Formula	Symmetry	Functional	Result
Sr2RhGa	No. 160	r2SCAN+rVV10	energy given off on taking up N2 4.34 eV per molecule
TiNiSi-type MnNiGe	-	r²SCAN	energy given off on taking up N2 1.50 eV per molecule; mass that the first step takes up as N2 5.0 %
La3Au4	No. 148	r²SCAN	energy given off on taking up N2 4.08 eV per molecule; mass that the first step takes up as N2 1.2 %
Y2IrGe2	No. 12	r²SCAN	energy given off on taking up N2 4.66 eV per molecule; mass that the first step takes up as N2 2.7 %
Y2GeAs2	No. 156	r²SCAN	energy given off on taking up N2 0.81 eV per molecule; mass that the first step takes up as N2 3.5 %
Ca2Cu2Si	No. 15	r²SCAN	energy given off on taking up N2 4.62 eV per molecule; mass that the first step takes up as N2 9.4 %
Ca2CuSnGeAs	No. 186	r²SCAN	energy given off on taking up N2 1.55 eV per molecule; mass that the first step takes up as N2 6.8 %
LaPdSb	P63mc	r²SCAN	energy given off on taking up N2 0.52 eV per molecule; mass that the first step takes up as N2 1.6 %